transition-state theory on r2SCAN+rVV10 gives the reaction Hf(MeCp)2Me2 → HfC13H15* + H* + H* + CH3* (in which further bonds part too; Hf(MeCp)2Me2 = dimethylbis(methylcyclopentadienyl)hafnium) on bare W(110) (1.13 nm² cell, gas at 10 Pa) (remark: this method missed its lab check on sticking probabilities; a higher saddle may lie on the way; crowded by its periodic images; other bonds change too; the adsorbed molecule has a nearly broken bond; with estimated vibrations) a log₁₀ of the net reaction rate per surface site (s⁻¹) at 150 °C, side reactions ignored of 4.1, a log₁₀ of the net reaction rate per surface site (s⁻¹) at 250 °C, side reactions ignored of 4.1, a log₁₀ of the net reaction rate per surface site (s⁻¹) at 350 °C, side reactions ignored of 4.0 and a log₁₀ of the net reaction rate per surface site (s⁻¹) at 450 °C, side reactions ignored of 4.0.
scalar-relativistic r2SCAN predicts that an isolated pair of neutral He and Ti atoms (lowest electronic state found, classical scattering by the repulsive part of the potential, by centre-of-mass energy) (remark: not checked against measurements) has an elastic momentum-transfer cross section Qm at 100 eV of 1.25 Å², an elastic momentum-transfer cross section Qm at 300 eV of 0.576 Å², an elastic momentum-transfer cross section Qm at 1000 eV of 0.215 Å² and an elastic momentum-transfer cross section Qm at 3000 eV of 0.0674 Å².
ωB97M-V//ωB97X-D3(BJ) gives the gas-phase dissociation tBu-amd⁻ → CH3C(N)NC(CH3)3⁻ + tBu (parent molecule: the neutral radical of the N,N'-di-tert-butylacetamidinato ligand) (remark: not checked against measurements) an energy of dissociation at 0 K of 2.89 eV.
PBEsol ΔSCF on r2SCAN+rVV10 geometries predicts that a C atom (bonded to 3 H and N; one of 3 alike) of intact adsorbed NMe3 on bare (110) face of RuAl (surface coverage 1.00 nm⁻²) (remark: not checked against measurements) has a core-level C 1s binding-energy shift (relative to C bonded to 3 H and N in gaseous NMe3, after adding the adsorbate-free surface's work function) of -0.80 eV.
ωB97M-V/SMD//B3LYP-D4 gives the transition state in the aqueous cleavage of the Sn-O bond of Sn(OH)3-OSn(OH)3 (a cluster model of SnO2) by acid hydrolysis with H3O⁺ (2 further explicit waters, etchant at 1 mol/L, hydrolysis; at this point: Sn-O breaks) a WBI(Sn–O_leaving) of 0.07, an IAO partial charge of the central Sn of 2.01 e and a q_IAO(leaving O) of -0.89 e.
scalar-relativistic r2SCAN predicts that a neutral Be atom interacting with a neutral Ag atom in vacuum (lowest electronic state obtained, classical binary collision, repulsive part of the potential only, beryllium on silver at rest, incident energy in the lab frame) (remark: not checked against measurements) has a Sn at 108 eV of 35.0 eV Å², a Sn at 325 eV of 58.4 eV Å², a Sn at 1084 eV of 85.5 eV Å² and a Sn at 3251 eV of 108 eV Å².
harmonic transition-state theory on RPBE//rev-vdW-DF2 predicts that the reaction AlF2I* → AlF2* + I* on Al-terminated Al3Ta(110) has a log10 k_fwd (s⁻¹) at 200 °C of 7.4, a log10 k_fwd (s⁻¹) at 300 °C of 8.3, a log10 k_fwd (s⁻¹) at 400 °C of 9.0, a common logarithm of the rate constant of the back reaction in s⁻¹ per site, at 300 °C and unit coverages of 11.1 and a log10 of the probability of reaction per surface impingement from the gas at 300 °C of 0.0.
DD-PBE0 predicts that one N atom replacing one O atom in amorphous In-Ga-Zn oxide (In:Ga:Zn atomic ratio 5:1:6) (O site, d(O–Zn) = 1.94, 1.97, 2.03 Å and d(O–In) = 2.10 Å in the defect-free cell) (remark: a learned potential made the glass; not checked against measurements, and a related check on crystals missed; one site in one model) has a transition level ε(1+/1-) measured down from the CBM of 0.73 eV and a transition level ε(1+/1-) measured from the VBM of 2.12 eV.
r2SCAN with HSE06 band edges predicts that ruthenium replacing carbon (Ru(C)) in 4H-silicon carbide (P6₃mc, hexagonal) (2a site, CN = 4 (Si), d_avg = 1.89 Å) (remark: a charge may not be stable) has a highest stable charge q of 3 e and a lowest stable charge state q of -2 e.
harmonic transition-state theory on optB88-vdW//rev-vdW-DF2 predicts that the reaction H2* + Cl* → HCl* + H* on Si-terminated MnP-type RhSi(011) (axes b < a < c) (remark: the same calculation in rev-vdW-DF2 missed its lab check on barriers) has a log10 of the site-normalized forward rate constant in s⁻¹ at unit coverages, 200 °C of -1.3, a log10 of the site-normalized forward rate constant in s⁻¹ at unit coverages, 300 °C of 0.6, a log10 of the site-normalized forward rate constant in s⁻¹ at unit coverages, 400 °C of 1.9 and a common logarithm of the rate constant of the back reaction in s⁻¹ per site, at 300 °C and unit coverages of 9.8.
PBE0-D3(BJ)//ωB97X-D3(BJ) predicts that the gas-phase dissociative electron attachment e⁻ + GeH3(SiH3) → GeH2(SiH3) + H⁻ (remark: not checked against measurements) has a thermochemical threshold Eth(0 K) of 2.76 eV.
r2SCAN+rVV10 on rev-vdW-DF2 geometries gives an ordered monolayer of the silanetriol C12H12O3Si (O-H* + R-Si(OH)3 → O-Si(OH)2R* + H2O, R = biphenyl-4-yl) on silanol-terminated alpha-quartz SiO₂(0001) (9.7 OH nm⁻², all geminal) (packing density 4.87 molecules/nm², 2 per supercell) (remark: this kind of calculation missed its lab check; such changes were mostly too negative; the silanes aren't cross-linked; includes a rearrangement of the surface) a work function shift ΔΦ on coating (vacuum-level step, excluding band bending) of -1.70 eV.
harmonic transition-state theory on r2SCAN+rVV10//rev-vdW-DF2 gives the dissociation of adsorbed SiHN(CH₃)₂ into adsorbed N(CH₃)₂ and SiH on the Si-terminated (112) surface of tetragonal WSi₂ (remark: the same calculation in rev-vdW-DF2 missed its lab check on barriers) a common logarithm of the rate constant of the back reaction in s⁻¹ per site, at 300 °C and unit coverages of 10.8.
HSE06 on r2SCAN geometries predicts that an O atom (bonded to 1 In, 1 Ga and 2 Zn at 1.86 to 2.31 Å) in amorphous InGaZnO4 of low density (5.53 g/cm³) (defect-free, quenched sample 2) (remark: such values missed their lab check; a learned potential made the glass) has a ¹⁷O C_Q of 3.81 MHz.
scalar-relativistic LDA gives a neutral He atom interacting with a neutral Hf atom in vacuum (head-on approach along the lowest potential curve found, at the stated c.m. energy) (remark: not checked against measurements) a minimum approach distance at an energy of 300 eV of 0.4667 Å, a minimum approach distance at an energy of 1000 eV of 0.295 Å and a minimum approach distance at an energy of 3000 eV of 0.1817 Å.
RPBE//rev-vdW-DF2 predicts that the reaction Mo(PhEt)2* + O* → Mo(cyclo[C(CHCH3)CHCHCHCHCH])(PhEt)* + OH* on Mo(321) (PhEt: ethylbenzene) (remark: the barrier may be too low, as DFT didn't follow the whole path) has an Ea relative to separately adsorbed reactants of 1.76 eV.
LAK gives SrPtGe (P2₁3, cubic) (r2SCAN-relaxed structure) a ρ₀ × λ, isotropic constant electron mean free path of 41.7 ×10⁻¹⁶ Ω m².
r2SCAN+rVV10 predicts that a surface Ru atom (bonded to 9 Ru, and to N of the adsorbate; 0.1 Å above the adsorbate-free surface's top heavy atom; one of 2 alike) beside intact adsorbed Sn(NMe2)4 on clean Ru(0001) (surface coverage 0.99 nm⁻²) (remark: partly dissociated, with a bond stretched by over 18%; at best metastable, as a reacted form is lower) has a shortest Ru–Ru bond length of 2.63 Å, a max. Ru-Ru bond distance of 2.72 Å and an interatomic distance of the Ru-N bond (substrate to adsorbate) of 2.13 Å.
transition-state theory on RPBE//r2SCAN+rVV10 predicts that the etch step F2(g) → F (on a further Ge) + F (on its neighbour Si and the site's own Ge), with the surface's Si-Ge (the named bond) parted (the first reaction of F2 near the Ge-Si back bond of (*Si)2(*SiF)GeF) on Si₀.₅Ge₀.₅(100) 2×1 with a single F bonded to each dimer atom (at a site where one Si atom starts bonded to Si at 2.35, Ge at 2.39, Ge at 2.40, Ge at 2.40 Å, 1.22 nm² cell) (remark: r2SCAN+rVV10 missed its lab check on barriers; another bond may react more easily; one random arrangement of the alloy) has a log10 of the pseudo-first-order rate constant in s⁻¹ per free site, from the gas at 1 Torr and 25 °C of -2.1, a log10 of the pseudo-first-order rate constant in s⁻¹ per free site, from the gas at 1 Torr and 250 °C of 0.2 and a log10 of the pseudo-first-order rate constant in s⁻¹ per free site, from the gas at 1 Torr and 600 °C of 1.5.
DFT (PBEsol) predicts that Be-doped rock-salt MgO (2 Be replacing Mg in 16 formula units) (single SQS, (111) film coherently strained to TiN, space group P1) (remark: not checked against measurements) has a calculated bandgap energy of 4.41 eV.
r2SCAN ΔSCF on r2SCAN+rVV10 geometries predicts that a surface N atom (bonded to H and Si, and to Hf of the adsorbate; donating an H bond to N; 0.1 Å above the adsorbate-free surface's top heavy atom) beside the adsorbed product of the step N-H* + HfCp(NMe2)3 → N-Hf(C5H5)(NMe2)2* + HNMe2 on β-Si₃N₄ (0001) facet functionalized with NH₂ at 6.0/nm² and NH at 6.0/nm² (surface coverage 0.67 nm⁻²) (remark: its lab check passed, but had no case like this; the product may have lower forms) has a N 1s binding energy (referenced to the vacuum level of the adsorbate-free surface, calibrated to one measured line) of 400.59 eV, a N 1s chemical shift referenced to the substrate's own N 1s line of 0.17 eV, an initial-state part of BE(N 1s) − BE(substrate N 1s) of 0.23 eV and a relaxation contribution to the N 1s chemical shift with respect to the substrate peak of -0.06 eV.
r2SCAN + a Boltzmann-Landauer line model predicts that a polycrystalline fluorite NiSi2 interconnect line with a 2 nm nonconducting liner (depth-to-width ratio 2, at 295 K, specularity p = 0, grain length equal to conductor width) (remark: not checked against measurements; some of the line model's inputs missed their lab checks; the grain boundaries' resistance may not be converged) has a line resistance per unit length at 10 nm trench width of 8600 Ω/μm, a line resistance per unit length at 15 nm trench width of 1830 Ω/μm, a line resistance per unit length at 20 nm trench width of 696 Ω/μm and a line resistance per unit length at 50 nm trench width of 49.1 Ω/μm.
LAK on r2SCAN geometries predicts that an In atom (bonded to 6 O at 2.05 to 2.46 Å) in a-In–Ga–Zn–O with cation ratio In:Ga:Zn = 1:3:2 (undefected host, quenched structure no. 7) (remark: such values missed their lab check, which had only other elements; a learned potential made the glass; the sign means little, as η is near 1) has a C_Q(¹¹⁵In) of 285 MHz.
rev-vdW-DF2 predicts that surface-bound NH on the (0001) facet of cobalt (0.85 nm² of surface per periodic cell) (remark: lies above a mixture of thinner and denser layers in rev-vdW-DF2) has a φ (coverage 10.6 nm⁻²) of 2.70 eV and a mean Bader charge per adsorbate at 10.6 per nm² of -0.65 e.
r2SCAN+rVV10 gives the band of the rock of SiH3 bonded to Si (2 modes per cell) at the reacting site after the step Si2H6(g) → Si2H5* + H* (at two bonded surface atoms (bare Si and bare Si)) on otherwise H-terminated Si(110) (cell covering 1.3 square nanometres) (remark: not checked against measurements; this method's intensities are noisy on Si and Ge, and weak ones by twofold or more; the product may have lower forms) a surface-normal component of the infrared intensity per cell of 10 km/mol.
ωB97M-V//ωB97X-D3(BJ) gives the gas-phase dissociation SbCl2⁻ → SbCl + Cl⁻ (remark: not checked against measurements; a ground state's spin is unsure) an energy of dissociation at 0 K of 1.52 eV.
ωB97M-V/SMD//B3LYP-D4 with no outer waters gives SiO(OH)₃⁻ (aq) (tetrahedral geometry, singlet state) an orbital energy of the HOMO of -9.656 eV, a LUMO level (possibly a diffuse orbital) of 0.748 eV, an implicit solvation energy of -329.1 kJ/mol and a magnitude of the dipole moment with the center of mass as origin of 3.57 D.
rev-vdW-DF2 predicts that solid C9H21O3Sb (SMILES CC(C)[O][Sb]([O]C(C)C)[O]C(C)C) (molecular crystal, space group Pbca, Z = 8) has a volumetric mass density of 1.569 g/cc, a shortest unit-cell edge of 8.917 Å, a median of the three unit-cell edge lengths of 15.253 Å and a lattice constant along the longest cell axis of 18.607 Å.
CCSD(T)//ωB97X-D3(BJ) gives the gas-phase ion-pair formation e⁻ + SiCpMe → SiCp⁺ + CH3⁻ + e⁻ (remark: not checked against measurements) a thermochemical threshold Eth(0 K) of 7.85 eV.
PBEsol on r2SCAN geometries gives zirconium replacing aluminum (Zr(Al)) in nickel monoaluminide (Pm3̄m, cubic) (remark: not checked against measurements) a solution energy of Zr relative to bulk Zr and bulk Al of 1.06 eV.
transition-state theory on HSE06-D3(BJ)//r2SCAN+rVV10 predicts that MoO2Br2 adsorbed on hydroxylated monoclinic ZrO₂ (1̄11) surface with a bridging OH density of 4.5 nm⁻² (cell footprint 1.33 nm²) (remark: not checked against measurements; includes a rearrangement of the surface; the adsorbed molecule has a nearly broken bond) has an Arrhenius E_des for intact molecular desorption at 250 °C of 2.85 eV, a 150 °C rate constant for desorption as the intact molecule, as log10(k/s⁻¹) of -15.8, a 250 °C rate constant for desorption as the intact molecule, as log10(k/s⁻¹) of -9.3, a 350 °C rate constant for desorption as the intact molecule, as log10(k/s⁻¹) of -4.9 and a 450 °C rate constant for desorption as the intact molecule, as log10(k/s⁻¹) of -1.8.
ωB97M-V//ωB97X-D3(BJ) gives the Ir + C₂H₄ dissociation channel of the isolated Ir(C₂H₄) molecule (remark: not checked against measurements; includes a large, rough spin-orbit shift) a bond cleavage energy at 0 K of 1.90 eV.